When Ti substituting for Zr in Zr2ZnGa3 (R-3m) (1 in 8) is calculated with r2SCAN meta-GGA, the energy of substitution is 0.6 eV. When Pb3SnO6 (R-3) is calculated with MACE-MPA-0 (machine-learned potential), the elastic constant C<sub>44</sub> is 45.37 GPa, the polycrystalline Poisson's ratio ν (Hill average) is 0.277, the longitudinal wave velocity of the polycrystalline aggregate is 4.148 km/s, the isotropic aggregate V<sub>S</sub> is 2.304 km/s and the elastic Debye temperature θ<sub>D</sub> is 309.3 K. When a sheet of Al3B5N5P3 (Cm) (1 layer) is calculated with DFT-LDA, the conduction-band effective mass is 0.67 m_e. We ran DFT (PBEsol) on the (111) face of L12 TiIr<sub>3</sub> (11.1 Å film) and found that its work function is 5.2 eV. When Ta<sub>4</sub>W<sub>3</sub>Ru (Pmmm) is calculated with HSEsol, the density of states within about 0.4 eV of the Fermi energy is 0.405 states/eV per atom. When Cu<sub>2</sub>RuPtZn (C2) is calculated with r2SCAN+SOC, the density of states within about 0.4 eV of the Fermi energy is 0.810 states/eV per atom. We ran HSE06 hybrid DFT on Cu2CdSiSe4 (I-42m) and found that its computed largest eigenvalue gap in the neighborhood of the Fermi level is 1.526 eV and its computed gap between the highest occupied and lowest unoccupied levels is 1.526 eV. We ran MACE-MPA-0 (machine-learned potential) on CoPtNi<sub>3</sub> (I4mm) and found that its lowest ω<sub>opt</sub>(Γ) (< 0 if imaginary) is 89.78 1/cm. We ran DFT (PBEsol) on a substitutional gallium impurity at the tin site (GaSn) in PdAuSn<sub>4</sub> (P4/mmm) (1 in 16) and found that its density of states within about 0.4 eV of the Fermi energy is 0.419 states/eV per atom. We ran HSE06 hybrid DFT on the (010) face of manganese gallium oxide (MnGa<sub>2</sub>O<sub>4</sub>) (C2/m) (4.5 Å film) (remark: not the ground state) and found that its conduction band minimum below the vacuum level is 3.3 eV. When neutral antisite lithium on the silver sublattice (LiAg) (site 1 of 2) in LiAg<sub>3</sub>I<sub>4</sub> (I-42m) (32-atom cell, from the pure elements) is calculated with HSE06 hybrid DFT (remark: doubtful: it includes the strain energy of another functional's geometry), the formation enthalpy is -1.9 eV. We ran DFT (PBEsol) on the (010) surface of TiV2C (Cmcm) (8.6 Å film) and found that its work function is 4.0 eV. When a neutral nitrogen monovacancy (VN) (site 4 of 4) in Hf<sub>3</sub>Si<sub>3</sub>N<sub>8</sub> (C2) (28-atom cell) is calculated with r2SCAN meta-GGA, the largest displacement of a host atom is 0.306 Å. When a substitutional arsenic impurity at the silicon site (AsSi) in Co<sub>2</sub>AlSi<sub>2</sub> (P-3m1) (1 in 18) is calculated with HSE06 hybrid DFT, the energy of substitution is 0.8 eV. We ran PBEsol+DMFT on NiCu2Al2 (R-3m) and found that its largest long-lived d-shell local moment in the paramagnetic state is 0.214 μB and its maximum instantaneous local moment of a d shell is 0.986 μB. We ran PET-OMat-S (machine-learned potential) on U<sub>2</sub>MoWB<sub>8</sub> (Amm2) and found that its arithmetic mean of the Voigt and Reuss shear moduli is 190.5 GPa, its Young's modulus E in the Hill approximation is 453.6 GPa, its highest phonon frequency at q = 0 for the cell used in the calculation is 896.9 1/cm, its UMoB<sub>4</sub>–UWB<sub>4</sub> mixing energy (Cmmm endmembers as reference) is 0.263 meV/atom, its polycrystalline Poisson's ratio ν (Hill average) is 0.191 and its longitudinal wave velocity of the polycrystalline aggregate is 6.681 km/s. We ran WC on Sc<sub>3</sub>Au<sub>2</sub>Cu (P-3m1) and found that its density of states within about 0.4 eV of the Fermi energy is 0.846 states/eV per atom. We ran HSE06 hybrid DFT on the (100) face of HfZr<sub>2</sub>N (Cmc2<sub>1</sub>) (4.8 Å film) and found that its density of states within about 0.2 eV of the Fermi energy is 0.610 states/eV per atom. When AlFe9Si6 (P1) (middle pair) is calculated with r2SCAN meta-GGA, the density of states within about 0.4 eV of the Fermi energy is 0.588 states/eV per atom, the spin polarisation in the vicinity of the Fermi level is -47.54 % and the maximum local spin moment is 2.316 μB. We ran r2SCAN meta-GGA on TiRuRhZn (F-43m) and found that its V/N is 14 Å³ per atom. We ran rVV10 on CoS2O6F2 (P-3) (remark: doubtful) and found that its reciprocal of the direction-averaged inverse hole effective mass is 8.254 m_e. When a substitutional platinum impurity at the palladium site (PtPd) (next to 3 Ga, 4 Pd, 3 Sc and 1 Zr) in ScZrPd<sub>4</sub>Ga<sub>2</sub> (P-6m2) (1 in 16) is calculated with r2SCAN meta-GGA, the a is 4.282 Å, the c is 8.573 Å, the average bond length at the dopant site (11 nearest neighbors) is 2.777 Å and the volume change per atom is 0.065 %. When Ti9In2GaN3 (P-3m1) is calculated with SevenNet-0 (machine-learned potential), the enthalpy of formation is -1.0 eV/atom. We ran DFT-LDA on the (0001) face of rhombohedral polonium (12.6 Å film) (remark: doubtful) and found that its density of states within about 0.2 eV of the Fermi energy is 1.030 states/eV per atom.